First-principles data

Compound; Symmetry; System; expt.; Method; Remark; Mean electron mass [m_e]
hexagonal ZnSc2SiO6; P-6m2, hexagonal; -; -; PBEsol; -; 0.53
trigonal V2CdBa3O9; P-3m1, trigonal; -; -; PBE; -; 1.61
orthorhombic Al3PAs2; Cmc21, orthorhombic; uniaxially strained by +3% along [010]; -; rSCAN; -; 0.32
monoclinic Ge3SiO8; P2/m, monoclinic; +2.4% (010) biaxial strain; -; PBEsol; -; 0.27
AlN; -; -; -; rev-vdW-DF2; -; 0.30
BaSrZr2O6; P4/mmm; +4.5% shear strain between [100] and [001]; -; LDA; -; 0.48
orthorhombic Na2GeO3; Cmc21, orthorhombic; pressure: 10 GPa; -; LDA; -; 0.42
orthorhombic GaScCu2O4; Imm2, orthorhombic; -; -; PBEsol; -; 0.61
monoclinic In2Sc2YN5; Cm, monoclinic; -1% (001) biaxial strain; -; PBEsol; -; 0.44
trigonal AlGa2BN4; P3m1, trigonal; -; -; rev-vdW-DF2; -; 0.29
alpha-TeO2; P41212, tetragonal; uniaxially strained by -3.6% along [110], zero transverse strain; -; r2SCAN; -; 0.80
γ-CuI; -; +1% (111) biaxial strain; unstrained CuI (F-43m): electron mass = 0.33 m_e (weighted average over directions); GFN1-xTB (tight binding); -; 0.17
trigonal Tl9Sb2AsS9; P3m1, trigonal; -; -; PBE; -; 0.56
HgCd3S3Te; Cm; -; -; PBE+D3; doubtful: the gap is so narrow that the bands may be inverted; 0.06
cubic K2Te; Fm-3m, cubic; -; -; WC; -; 0.30
monoclinic YGaIn2N4; Pm, monoclinic; uniaxially strained by +2% along [001], zero transverse strain; -; r2SCAN; -; 0.13
tetragonal ScNaTe2; I4/mcm, tetragonal; -; -; PBEsol; -; 0.62
alpha-ZrNCl; -; -; -; LDA (VWN); doubtful; 0.49
monoclinic Ga5InN6; Cm, monoclinic; +2% (001) biaxial strain; -; GLLB-SC; -; 0.14
GeSc2Te4; -; two-dimensional (2D) nanosheet, uniaxial ε = +2.4% along the shortest lattice translation; -; WC; doubtful; 0.36
rhombohedral TiCdN2; R-3m, rhombohedral; -; -; RPBE; -; 1.08
tetragonal BiOBr; -; uniaxially strained by +1.5% along [100]; -; LDA; -; 0.38
Li6ZnS4; P63mc; -; -; PBE+U; -; 0.37
SrAl2ZrO6; P4/mmm; -; -; PBEsol; -; 0.59